Simulation summary

reduced-density amorphous InGaZnO4 (ρ = 5.24 g cm⁻³), Zn atom (neighbours O at 1.92, 1.95, 1.95 and 2.20 Å; nearest metal Zn at 2.83 Å), quenched sample no. 8, free of defects / DFT (r2SCAN) (remark: not checked against measurements; a learned potential made the glass) / initial-state Zn 1s binding-energy shift (relative to its element's mean in the defect-free film): 0.00 eV
amorphous indium zinc oxide with an atomic In:Zn ratio of 1:3, Zn atom (bonded to 5 O; 3.13 Å from the defect) at interstitial H (charge -1; as H on metal; nearest metals Zn at 1.7 Å, Zn at 1.8 Å, Zn at 2.5 Å, Zn at 2.6 Å and Zn at 3.0 Å) / DFT (r2SCAN) (remark: not checked against measurements; a learned potential made the glass; usually not the lowest form at this charge; includes a lasting rearrangement of the glass; without the cell's charged background, about 0.2 eV higher per unit of positive charge; with the core hole its sign may differ) / initial-state Zn 1s binding-energy shift (relative to its element's mean in the defect-free film): -0.30 eV / initial-state Zn 1s binding-energy shift (relative to the same atom without the defect): 0.07 eV